At the G0W0@ωB97X-D3(BJ)//ωB97X-D3(BJ) level, gaseous MgCl(SMe) (name: chloro(methanethiolato)magnesium) shows a binding energy of occupied level 1 (counted from the highest, with levels of like energy grouped) of 9.2 eV. At the r2SCAN+rVV10 level, a C atom (in C10H10O3Y; bonded to H, O and 2 C; one of 2 alike) of the adsorbed product of the step O-Y(C5H5)2* + O3 → O-Y(C5H5)(C5H5O3)* (earlier: YCp3 binds at O-H and loses Cp as CpH) on SiO2(101) (α-cristobalite, single SiOH: 4.9 nm⁻²) (coverage 0.61 per nm²) (remark: the product may have lower forms) shows a bond length C-H of 1.09 Å, a bond length C-O of 1.45 Å, a shortest bond length C-C of 1.51 Å, a longest bond length C-C of 1.58 Å and a height above the adsorbate-free surface's top heavy atom of 1.2 Å.